Calculated properties

GaZn5La6 (space group Cmmm); r²SCAN; N_5d(E_F) of La in states/(eV·La atom) 1.47; N_4f(E_F) of La in states/(eV·La atom) 0.15; N_3d(E_F) of Zn in states/(eV·Zn atom) 0.019; N_4s(E_F) of Ga in states/(eV·Ga atom) 0.038; N_4p(E_F) of Ga in states/(eV·Ga atom) 0.77
Ti4CuS8 (space group F-43m); r²SCAN; interband imaginary permittivity ε″ at 3 eV 6.1; interband imaginary permittivity ε″ at 5 eV 9.6